Computed values

tetragonal As$_2$CaSn in I$\bar{4}$2d, tetragonal / DFT-HSE06 (remark: without LO-TO splitting) / top zone-centre optical mode 243 cm-1
RbLiBr2 in Immm, -1.5% uniaxial strain along [100] / DFT-PBEsol (remark: without LO-TO splitting) / top zone-centre optical mode 376 cm-1